First-principles data

According to DFT-PBEsol, La4Y2O9 (C2/m, #12) (biaxially strained by -1.5% in the (100) plane) has a cell volume per atom of 15 Å³ per atom.